DFT results

| formula | symmetry | system | functional | result |
|---|---|---|---|---|
| Sc2PdCu2 | No. 139 | - | PBEsol+DMFT | largest lasting moment of a d shell in the paramagnet 0.015 μB; largest instantaneous moment of a d shell 0.762 μB; mass enhancement of the quasiparticles 1.004 |
| MnTeF | No. 156 | at the lattice parameters of MnSeF | PBEsol+DMFT | largest lasting moment of a d shell in the paramagnet 4.739 μB; largest instantaneous moment of a d shell 4.768 μB |